First-principles data

| Crystal | System | Functional | Remark | Result |
|---|---|---|---|---|
| aqueous cleavage of the Si-Cl bond of Si(SiH3)3-Cl (a cluster model of silicon after a halogen's etch) by water (helped by F⁻) | explicit solvation by 3 extra waters, 1 molar etchant, direct channel, not via an adduct | r²SCAN-D4/SMD//B3LYP-D4 | this method missed its lab check | free energy of the pre-reaction complex with respect to the isolated reactants at 25 °C 27.9 kJ mol⁻¹; relative Gibbs energy of the post-reaction complex (25 °C, separated reactants as zero) -22.8 kJ mol⁻¹ |
| Si–N bond cleavage by H₃PO₄ together with H₃O⁺ in the silicon nitride cluster model SiF₃-N(SiH₃)₂ in aqueous solution | associative route in 1 M pre-associated etchant with 3 extra explicit solvent waters | ωB97M-V/C-PCM//B3LYP-D4 | this method missed its lab check | free energy of the pre-reaction complex with respect to the isolated reactants at 25 °C 32.7 kJ mol⁻¹; Gibbs free energy of the first transition state (Si-O bond formation) relative to the separated reactants at 25 °C 41.7 kJ mol⁻¹; ΔG of the first intermediate (adduct) vs. separated reactants at 25 °C 39.6 kJ mol⁻¹; TS2 free energy referenced to the free reactants (H-transfer step, T = 25 °C) 40.9 kJ mol⁻¹; ΔG(IM2) relative to isolated reactants (adduct, T = 25 °C) 24.3 kJ mol⁻¹; ΔG(TS3, Si–N cleavage) vs. separated reactants at 25 °C 38.5 kJ mol⁻¹ |